Simulation summary

DD-PBE0 predicts that a neutral vacant oxygen site (Va_O) in rhombohedral Ca2 La1 O6 Ta1 (space group R-3) (30-site supercell) has a calculated maximum bandgap in the neighbourhood of the Fermi energy of 3.549 eV and a calculated E_LUMO − E_HOMO of 2.158 eV.